At the rev-vdW-DF2 level, CH3CNC/Ru(0001) shows a net QTAIM charge on the adsorbate of -0.80 e, a ΔWF on adsorption, 1.02 nm² per adsorbate of -0.29 eV and a highest adsorbate normal-mode frequency (harmonic approximation) of 3007 cm-1.